Calculated properties

Task: estimate the r2SCAN+SOC result for ordered Hf$_{0.5}$Zr$_{0.5}$Rh$_3$ (P4/mmm, no. 123) (with the lattice vectors of HfNbRh$_6$).
Answer: density of states within about 0.2 eV of the Fermi level 0.762 states/eV per atom

Task: estimate the HSE12 result for GeSiC (Imm2, no. 44) (under uniaxial strain of -1.5% in the [100] direction).
Answer: energy relative to the unstrained cell 3.021 meV/atom and uniaxial stress, positive in tension -4.625 GPa

Task: estimate the PBEsol result for LiTaPtCd (F-43m).
Answer: lowest optical phonon at the zone centre (negative if imaginary) 141.9 cm⁻¹ and birefringence (extraordinary less ordinary index) 0.000

Task: estimate the HSE12s result for CdZn2As2 (R-3m).
Answer: theoretical band gap 0.0 eV

Q: What does PBEsol give for GeSi$_2$ (P3m1, no. 156) (under uniaxial strain of +1.2% in the [0001] direction)?
A: The energy relative to the unstrained cell is 1.548 meV/atom and the uniaxial stress, positive in tension is 1.985 GPa.

Task: estimate the r2SCAN+D3(BJ)-ATM result for Ga4SbAs3 (Cm).
Answer: energy of mixing from GaAs and GaSb in the P63mc structure 29.73 meV/atom

Q: What does PBEsol give for MoRh intermetallic (P2$_1$/m, no. 11) (with the lattice vectors of TaRh)?
A: The density of states within about 0.2 eV of the Fermi level is 0.873 states/eV per atom, the mean Fermi velocity is 4.361 10⁵ m/s, the Drude plasma energy (mean over directions) is 6.090 eV and the resistivity times mean free path, ρλ (mean over directions) is 7.171 10⁻¹⁶ Ω m².

Task: estimate the SevenNet-l3i5 (machine-learned potential) result for TiPtZn (Cmcm).
Answer: shear modulus (Hill average) 37.54 GPa, Young's modulus (Hill average) 103.3 GPa, Poisson's ratio (Hill average) 0.376, longitudinal speed of sound in a polycrystal 4.167 km/s, transverse speed of sound in a polycrystal 1.860 km/s and elastic Debye temperature 249.4 K